Simulation summary

r2SCAN meta-GGA run on amorphous InZnO_x (In/Zn = 1/5), Zn atom (bonded to 4 O; 3.15 Å from the defect) at interstitial H (charge -1; as a hydroxyl; nearest metals Zn at 2.5 Å, Zn at 2.5 Å, Zn at 2.5 Å, Zn at 2.6 Å and Zn at 3.1 Å) (remark: such values missed their lab check; a learned potential made the glass; it may ionize in a larger cell; metals trap two of the electrons, and in HSE06 such forms are almost never as stable as charge +1) finished: C_Q(⁶⁷Zn) = 15.9 MHz, asymmetry η_Q of the quadrupole coupling tensor = 0.67
HSE06 on r2SCAN geometries run on amorphous InZnO_x (In/Zn = 1/2), Zn atom (bonded to 4 O; to 5 O without the defect; 2.21 Å from the defect) at an O vacancy (charge +2; the missing O was bonded to 1 In and 3 Zn; nearest metals Zn at 1.6 Å, Zn at 2.2 Å, Zn at 2.2 Å, In at 3.2 Å and In at 3.3 Å) (remark: such values missed their lab check; a learned potential made the glass; includes a lasting rearrangement of the glass) finished: C_Q(⁶⁷Zn) = 16.6 MHz
LAK on r2SCAN geometries run on amorphous InZnO_x (In/Zn = 1/3), Zn atom (bonded to 5 O at 1.97 to 2.29 Å), defect-free, quenched sample 7 (remark: such values missed their lab check; a learned potential made the glass) finished: C_Q(⁶⁷Zn) = -21.4 MHz
HSE06 on r2SCAN geometries run on amorphous In-Zn oxide (In:Zn = 2:1), Zn atom (bonded to 4 O; 2.95 Å from the defect) at an O vacancy holding one H (charge -1; as H on metal; the missing O was bonded to 3 In; nearest metals In at 1.9 Å, In at 2.0 Å, In at 2.7 Å, Zn at 3.0 Å and Zn at 3.1 Å) (remark: such values missed their lab check; a learned potential made the glass; it may ionize in a larger cell; metals trap two of the electrons, and in HSE06 such forms are almost never as stable as charge +1) finished: C_Q(⁶⁷Zn) = -16.7 MHz
r2SCAN with semicore states run on amorphous In-Ga-Zn oxide (In:Ga:Zn = 2:1:3), Zn atom (bonded to 5 O at 1.96 to 2.19 Å), defect-free, quenched sample 5 (remark: such values missed their lab check; a learned potential made the glass) finished: C_Q(⁶⁷Zn) = 7.4 MHz
r2SCAN with semicore states run on amorphous GaZnO_x (Ga/Zn = 1/5), Zn atom (bonded to 4 O at 1.92 to 2.06 Å), defect-free, quenched sample 4 (remark: such values missed their lab check; a learned potential made the glass) finished: C_Q(⁶⁷Zn) = -13.4 MHz
LAK on r2SCAN geometries run on amorphous Ga-Zn oxide (Ga:Zn = 1:1), Zn atom (bonded to 5 O; 3.98 Å from the defect) at an O vacancy holding one H (charge +1; as H on metal; the missing O was bonded to 1 Ga and 3 Zn; nearest metals Zn at 1.9 Å, Zn at 1.9 Å, Ga at 2.0 Å, Zn at 2.4 Å and Zn at 3.7 Å) (remark: such values missed their lab check; a learned potential made the glass; the sign means little, as η is near 1) finished: C_Q(⁶⁷Zn) = -23.7 MHz
r2SCAN meta-GGA run on amorphous 1:3:6 indium-gallium-zinc oxide, Zn atom (bonded to 4 O; 2.29 Å from the defect) at an O vacancy with one H 4.2 Å away (charge -1; as H on metal; the missing O was bonded to 1 Ga and 3 Zn; the metals nearest to the vacant site are Zn at 1.4 Å, Zn at 1.4 Å, Zn at 1.6 Å, Zn at 3.4 Å and Zn at 3.4 Å) (remark: such values missed their lab check; a learned potential made the glass; metals trap two of the electrons, and in HSE06 such forms are almost never as stable as charge +1) finished: C_Q(⁶⁷Zn) = 18.5 MHz, asymmetry η_Q of the quadrupole coupling tensor = 0.53
LAK on r2SCAN geometries run on amorphous InZnO_x (In/Zn = 1/1), Zn atom (bonded to 4 O at 1.91 to 2.21 Å), defect-free, quenched sample 5 (remark: such values missed their lab check; a learned potential made the glass) finished: C_Q(⁶⁷Zn) = 37.2 MHz
r2SCAN with semicore states run on amorphous GaZnO_x (Ga/Zn = 1/2), Zn atom (bonded to 4 O at 1.92 to 2.21 Å), defect-free, quenched sample 3 (remark: such values missed their lab check; a learned potential made the glass) finished: C_Q(⁶⁷Zn) = 29.4 MHz
LAK on r2SCAN geometries run on amorphous 5:1:6 indium-gallium-zinc oxide, Zn atom (bonded to 5 O at 1.98 to 2.16 Å), defect-free, quenched sample 7 (remark: such values missed their lab check; a learned potential made the glass) finished: C_Q(⁶⁷Zn) = 20.0 MHz
HSE06 on r2SCAN geometries run on amorphous 1:3:2 indium-gallium-zinc oxide, Zn atom (bonded to 4 O; 3.74 Å from the defect) at interstitial H (charge -1; as a hydroxyl; nearest metals Ga at 2.4 Å, Zn at 2.5 Å, In at 2.6 Å, Zn at 2.8 Å and Zn at 2.8 Å) (remark: such values missed their lab check; a learned potential made the glass; metals trap two of the electrons, and in HSE06 such forms are almost never as stable as charge +1) finished: C_Q(⁶⁷Zn) = 49.8 MHz
r2SCAN meta-GGA run on amorphous 1:1:4 indium-gallium-zinc oxide, Zn atom (neighbours O at 1.94, 1.98 and 2.14 Å; H at 1.62 Å; nearest metal Zn at 2.93 Å; 1.62 Å from the defect) at an O vacancy holding one H (charge -1; as H on metal; the missing O was bonded to 1 Ga and 2 Zn; nearest metals Ga at 1.6 Å, Zn at 1.7 Å, Zn at 2.3 Å, Zn at 3.1 Å and Zn at 3.2 Å) (remark: such values missed their lab check; a learned potential made the glass; metals trap two of the electrons, and in HSE06 such forms are almost never as stable as charge +1) finished: C_Q(⁶⁷Zn) = 20.5 MHz, asymmetry η_Q of the quadrupole coupling tensor = 0.45
LAK on r2SCAN geometries run on amorphous 1:2:1 indium-gallium-zinc oxide, Zn atom (with a share of the trapped electrons; neighbours O at 1.94, 2.01 and 2.02 Å; nearest metal Ga at 2.44 Å; 1.58 Å from the defect) at an O vacancy holding one H (charge -1; as H on metal; the missing O was bonded to 2 In and 1 Ga; nearest metals Zn at 1.6 Å, Ga at 1.7 Å, In at 2.3 Å, In at 2.5 Å and In at 3.7 Å) (remark: such values missed their lab check; a learned potential made the glass; metals trap two of the electrons, and in HSE06 such forms are almost never as stable as charge +1; the sign means little, as η is near 1) finished: C_Q(⁶⁷Zn) = 19.0 MHz, asymmetry η_Q of the quadrupole coupling tensor = 0.90
LAK on r2SCAN geometries run on amorphous 1:4:1 indium-gallium-zinc oxide, Zn atom (bonded to 5 O; to 4 O without the defect; 3.18 Å from the defect) at an O vacancy (charge +2; the missing O was bonded to 2 Ga and 1 Zn; nearest metals Ga at 2.1 Å, Ga at 2.4 Å, Ga at 2.8 Å, Ga at 3.0 Å and Zn at 3.2 Å) (remark: such values missed their lab check; a learned potential made the glass; the sign means little, as η is near 1) finished: C_Q(⁶⁷Zn) = -31.0 MHz
HSE06 on r2SCAN geometries run on amorphous 1:1:2 indium-gallium-zinc oxide, Zn atom (bonded to 4 O; 1.97 Å from the defect) at an O vacancy (charge 0; the missing O was bonded to 1 In and 2 Zn; nearest metals Zn at 1.9 Å, Zn at 2.0 Å, Ga at 2.7 Å, In at 2.7 Å and Zn at 3.5 Å) (remark: such values missed their lab check; a learned potential made the glass) finished: C_Q(⁶⁷Zn) = 21.3 MHz